First-principles data

Mo thermal ALD on Mo(110) with MoCl$_4$ as the precursor and SiH$_4$ as the co-reactant, doses: 10 Pa for 2 s then 100 Pa for 10 s, with 5 s purges
functional: a mean-field microkinetic model on optB88-vdW//rev-vdW-DF2 (worse than guessing on published processes)
remark: this model missed its lab check; some by-products' volatility is assumed; self-limited growth; the outcome rests on a by-product's vapour pressure, which is very unsure
net GPC (Mo, 400 °C): 9.0 atoms/nm²

MoBr$_4$/SiH$_3$N(CH$_3$)$_2$ thermal ALD of MoSi$_2$ (MoBr$_4$ dosed first) on Si-terminated t-MoSi$_2$(112) (t = tetragonal), doses: 10 Pa for 2 s then 100 Pa for 10 s, with 5 s purges
functional: a mean-field microkinetic model on optB88-vdW//rev-vdW-DF2 (worse than guessing on published processes)
remark: this model missed its lab check; growth from the precursor alone may be false; some by-products' volatility is assumed; saturation is unsure, as dense layers rebuild the surface; self-limited growth; the amount may depend on the film's assumed reach
net GPC (Mo, 300 °C): 13 atoms/nm²
net GPC (Si, 300 °C): 25 atoms/nm²

thermal atomic layer deposition of Mo$_3$Si from Mo(PF$_3$)$_6$ followed by SiH$_3$N(CH$_3$)$_2$ on the Si-terminated Mo$_3$Si(110) surface, doses: 10 Pa for 2 s then 100 Pa for 10 s, with 5 s purges
functional: a mean-field microkinetic model on rev-vdW-DF2 (worse than guessing on published processes)
remark: this model missed its lab check; saturation is unsure, as dense layers rebuild the surface; no growth of Mo3Si, with solid SiC favoured; that may be false, as this functional puts deposition too far uphill
net GPC (Mo, 100 °C): 0.00 atoms/nm²
net GPC (Si, 100 °C): 0.00 atoms/nm²
net GPC (Mo, 200 °C): 0.00 atoms/nm²
net GPC (Si, 200 °C): 0.00 atoms/nm²